Task: estimate the MS-B86bl result for trigonal Ag5Pb2O6 (P-31m).
Answer: DOS near EF (about ±0.4 eV) 0.103 states/eV per atom

Task: estimate the HSE06 result for a film with its surfaces parallel to the (001) planes of RbNaCdO2 (about 7 Å thick (on the ordered crystal's own axes)).
Answer: calculated band gap 2.62 eV